At the vdW-DF-cx level, the (010) surface of Fe5CoNi2 [Cmm2] (3.8 Å film) shows a total magnetic moment per atom of 2.07 Bohr magnetons per atom. At the DFT (LDA) level, ordered Hg0.5Zn0.5F2(100) [Cmmm, orthorhombic] (10.5 Å thick film) shows an average nearest-neighbor distance of 2.047 angstrom, an extent of the slab's atomic coordinates along the surface normal of 9.387 angstrom and a shortest nearest-neighbor distance of 1.934 angstrom. According to r²SCAN+rVV10, ordered Cd0.5Zn0.5Se0.25Te0.75 [Pmm2, orthorhombic] (remark: doubtful: it includes the strain energy of another functional's geometry) has a formation energy from the elements of -0.55 eV atom⁻¹. According to rVV10, ZrMo2WTe8 [Pm, monoclinic] has a density of states within about 0.4 eV of the Fermi energy of 0.510 states/eV per atom. According to RPBE, Cd substituting for In (Cd_In) (next to 3 As and 1 P) in ordered InP0.5As0.5 [R3m, rhombohedral] (+3% (0001) biaxial strain ({111} of the parent cubic lattice), 1 out of 14 replaced) has a calculated occupied-unoccupied gap of 0.000 eV. At the optB88-vdW level, HfNCl [Pmmn] (remark: doubtful) shows an electron band mass of 0.54 m0. According to PBE+D3(BJ), AlCu(001) [Pmmn, orthorhombic] (5.2 Å thick film) (remark: doubtful: it includes the strain energy of another functional's geometry) has an E_surf of 1.75 J/m^2. According to DFT (PBEsol), rocksalt tin telluride(001) [Fm-3m, cubic] (6.3 Å thick film) has a calculated E_gap of 0.47 eV. As measured, bulk SnTe (NaCl type, Fm-3m) has a band gap of 0.3 eV.